Calculated properties

Task: estimate the r2SCAN on HSE06 geometries result for the Ge–Si complex (GeZr–SiZr) in monoclinic zirconium(IV) oxide (P2_1/c) (charge -1, spin 1/2, about C1 symmetry, nucleus: O with 3 Zr at 2.15 to 2.29 Å and 1 Ge at 2.36 Å, 2.36 Å from the atom with the most spin) (remark: this charge is never the stable one; in a test radical the isotropic part was over 25% off the all-electron value).
Answer: ¹⁷O isotropic hyperfine coupling constant -60.2 MHz and A_dip(¹⁷O) (A∥ = A_iso + 2A_dip) -14.3 MHz

Task: estimate the PBEsol on HSE06 geometries result for a Ti-on-Hf substitution (TiHf) in HfO2 (hafnium(IV) oxide) (Pca2_1) (charge -1, spin 1/2, about C1 symmetry, nucleus: O with 1 Ti at 2.12 Å and 3 Hf at 2.12 to 2.22 Å, 2.12 Å from the atom with the most spin) (remark: the electron may be partly the host's own).
Answer: ¹⁷O isotropic hyperfine coupling constant 2.95 MHz, A_dip(¹⁷O) (A∥ = A_iso + 2A_dip) -1.45 MHz, C_Q(¹⁷O) -1.14 MHz and spin density integrated over the atom's Voronoi cell 0.012 electrons

Task: estimate the r2SCAN on HSE06 geometries result for Ga on Al's site next to N on O's site in alpha-Al2O3 (R-3c) (charge +2, spin 1/2, about C1 symmetry, nucleus: O with 4 Al at 1.84 to 2.01 Å, 2.41 Å from the atom with the most spin) (remark: in a test radical the isotropic part was over 25% off the all-electron value).
Answer: ¹⁷O isotropic hyperfine coupling constant -18.0 MHz and A_dip(¹⁷O) (A∥ = A_iso + 2A_dip) -15.4 MHz

Q: What does HSE06 give for the Ga–La complex (GaHf–LaZr) in ordered Hf0.5Zr0.5O2 (Pc) (polar orthorhombic phase, Hf and Zr in alternate (001) planes, charge -1, spin 1/2, about C1 symmetry, nucleus: O with 2 Zr at 2.05 to 2.16 Å and 1 Hf at 2.13 Å, 2.68 Å from the atom with the most spin) (remark: this charge is never the stable one)?
A: The ¹⁷O isotropic hyperfine coupling constant is -2.40 MHz, the A_dip(¹⁷O) (A∥ = A_iso + 2A_dip) is -3.03 MHz, the C_Q(¹⁷O) is 1.65 MHz, the asymmetry parameter of the electric-field-gradient (EFG) tensor is 0.64, the spin density integrated over the atom's Voronoi cell is 0.015 electrons and the atomic p spin population ρ_p (PAW sphere) is 0.014 electrons.